Q: What does HISS give for a near-interface C_Si defect in SiO2/4H-SiC(1-100) (d = 0.3 Å from interface 1 into a-SiO2, first shell 1 C / 3 O) (remark: one site in one model; a metastable level in HSE06; includes a wider rearrangement of the stack; involves a charge that breaks a bond of the interface's own; the same calculation in HSE06 missed its lab check)?
A: The transition level above valence band of 4H-SiC (-1/-2) is 2.20 eV.